Calculated properties

formula  space group  system  theory  remark  highest optical phonon frequency at Γ [cm-1]
LuTi₂Mn₃  P4/mmm  -  r2SCAN meta-GGA  doubtful; without LO-TO splitting  224
B2 RuAl  Pm-3m  +1.5% biaxial strain in the (110) plane  vdW-DF3-opt2  without LO-TO splitting  318
CaLaNi  I4mm  -  MACE-MPA-0 (machine-learned potential)  without LO-TO splitting  153
Ti₂GaO  R3m  -  DFT (PBEsol)  without LO-TO splitting  521
RbCsHgTe  F-43m  -  AM05  without LO-TO splitting  80
Zr₄SiC₂P  P6̄m2  -  PET-OMAD-S (machine-learned potential)  without LO-TO splitting  540
BaAgSn3  I4mm  on the lattice of BaCuSn3  r2SCAN meta-GGA  without LO-TO splitting  185
CdI2-type TiTe₂  -  +1% uniaxial strain parallel to [11̄00]  r2SCAN+D3(BJ)  without LO-TO splitting  272
BeHg₂ZnTe₄  R3m  ε_biax = -1.2% in the (101̄0) plane  MACE-MPA-0 (machine-learned potential)  without LO-TO splitting  467
CaZn₃O₄  R3̄m  -  rigid-ion Morse (force field)  without LO-TO splitting  691
Cu₃In₃SeS₅  P31m  -  r2SCAN meta-GGA  without LO-TO splitting  341
Nb₄V₂C₃  P31m  -  HSE06 hybrid DFT  without LO-TO splitting  718